{"compound": "Y2Ni4AuAs3", "space_group": "P-4m2, tetragonal", "method": "BEEF-vdW", "density of states within about 0.4 eV of the Fermi level [states/eV per atom]": 0.600}
{"compound": "Hf2Co3Ge", "space_group": "P63/mmc", "system": "(10-10) surface, 12.9 Å film", "method": "GGA-PBEsol", "density of states within about 0.2 eV of the Fermi level [states/eV per atom]": 0.938}
{"compound": "RbMnP", "space_group": "P4/nmm, tetragonal", "system": "(1 0 1)-oriented surface, t_film = 14.5 Å", "method": "r²SCAN", "remark": "doubtful", "density of states within about 0.2 eV of the Fermi level [states/eV per atom]": 0.530, "spin polarisation near the Fermi level [%]": -11.75}
{"compound": "Ge5Si", "space_group": "P2/m", "system": "neutral Si interstitial, 72-atom cell, Si-rich", "method": "LDA", "remark": "doubtful: it includes the strain energy of another functional's geometry", "defect formation energy [eV]": 3.01}
{"compound": "barium metavanadate", "space_group": "P2_1/c, monoclinic", "system": "(0 1 0)-oriented surface, t_film = 7.9 Å", "method": "HSE", "ionization potential [eV]": 7.46}
{"compound": "MgTiTa", "space_group": "P4/nmm, tetragonal", "method": "MACE-MPA-0 (machine-learned potential)", "shear modulus (Hill average) [GPa]": 27.92, "Young's modulus (Hill average) [GPa]": 74.23, "elastic constant C11 [GPa]": 96.60, "elastic constant C12 [GPa]": 65.80, "elastic constant C13 [GPa]": 65.02, "elastic constant C33 [GPa]": 75.90}
{"compound": "Pb4CdS3Se2", "space_group": "R3m, rhombohedral", "method": "SevenNet-0 (machine-learned potential)", "volume [Å³ per atom]": 26.9}
{"compound": "Ni2AgCuIn8", "space_group": "P422, tetragonal", "system": "(1 1 0)-oriented surface, t_film = 4.6 Å", "method": "r²SCAN", "mean distance to the nearest neighbour [Å]": 2.703, "distance between the film's outermost nuclei [Å]": 4.557, "shortest distance between two atoms [Å]": 2.668}
{"compound": "YbAuIn2", "space_group": "Cmcm", "system": "(001) surface, 11.3 Å film", "method": "MS-PBEl", "work function [eV]": 3.97}
{"compound": "Zr5S8", "space_group": "R-3m, rhombohedral", "system": "neutral S monovacancy (3-fold site), 26-atom supercell, Zr-rich conditions", "method": "GGA-PBEsol", "defect formation energy [eV]": 1.01}
{"compound": "FePt3", "space_group": "P4/mmm, tetragonal", "system": "vanadium on the Pt site (site 2 of 2), 1/24 substitution", "method": "r²SCAN", "remark": "doubtful: it includes the strain energy of another functional's geometry", "substitution energy [eV]": -1.08}
{"compound": "Hf18BiSi11", "space_group": "Amm2, orthorhombic", "method": "WC", "density of states within about 0.4 eV of the Fermi level [states/eV per atom]": 0.647}
{"compound": "ScIn2CrS6", "space_group": "R3, rhombohedral", "system": "neutral Sc-on-In antisite defect (site 1 of 2), 40-atom host supercell, chemical potentials taken from the elemental phases", "method": "HSE", "remark": "doubtful: it includes the strain energy of another functional's geometry", "defect formation energy [eV]": -3.65}
{"compound": "HfZr3Ir4Ni4", "space_group": "Cm, monoclinic", "method": "AM05", "remark": "doubtful: it includes the strain energy of another functional's geometry", "energy of formation [eV per atom]": -0.62}
{"compound": "RbTlO", "space_group": "C2/m, monoclinic", "system": "(1 1 0)-oriented surface, t_film = 10.6 Å", "method": "HSE", "surface energy [J/m²]": 0.21}
{"compound": "KCl2F", "space_group": "P4/mmm, tetragonal", "method": "HSE", "calculated band gap [eV]": 4.11}